Calculated properties

| formula | space group | case | method | remark | E_f [eV per atom] | measured |
|---|---|---|---|---|---|---|
| LuTlSe2 | R-3m | - | PET-OMat-S (machine-learned potential) | - | -1.36 | - |
| tantalum palladium germanide (TaPdGe) | P-62m | - | PET-OMAD-S (machine-learned potential) | - | -0.43 | - |
| intermetallic Ga2Cu | P4/mmm | - | DFT (PBEsol) | doubtful: it includes the strain energy of another functional's geometry | 0.02 | - |
| TiWGe2Si2 | Amm2 | - | r2SCAN meta-GGA | - | -0.19 | - |
| Al3B3N5As | P3m1 | - | PET-OMat-S (machine-learned potential) | doubtful: it includes the strain energy of another functional's geometry | -0.75 | - |
| In3Al3N4As2 | P3m1 | - | PET-OMAD-S (machine-learned potential) | - | -0.27 | - |
| PZT 50/50 | P4/mmm | input structure in space group P4/mmm | r2SCAN meta-GGA | - | -2.58 | - |
| niobium nickel silicide (Nb4NiSi) | P4/mcc | - | MACE-MPA-0 (machine-learned potential) | - | -0.39 | - |
| sodium lithium molybdenum oxide (NaLiMo2O4) | C2/m | - | DFT (PBE) | doubtful: it includes the strain energy of another functional's geometry | -1.80 | - |
| Nb7Fe6 mu phase | - | - | DFT (PBE) | doubtful: it includes the strain energy of another functional's geometry | -0.07 | - |
| rock-salt indium nitride | - | - | DFT-LDA | - | -0.01 | InN (P63mc): formation enthalpy -4.8 kcal/mol, or -0.104 eV/atom (298 K) |
| indium gallium antimonide (InGa3Sb4) | R3m | - | DFT-LDA | doubtful: it includes the strain energy of another functional's geometry | -0.09 | - |
| Nb2SiS | Imm2 | - | revTPSS | doubtful: it includes the strain energy of another functional's geometry | -0.79 | - |
| aluminum tantalate | Cmmm | - | DFT (PBEsol) | - | -2.98 | - |
| CaZrNi6Si4 | P6/mmm | - | DFT (PBE) | - | -0.60 | - |
| intermetallic CaAl2 | P6/mmm | input structure in space group P6/mmm | DFT-LDA | doubtful: it includes the strain energy of another functional's geometry | -0.28 | CaAl2 (Fd-3m): formation enthalpy -100 kJ/mol |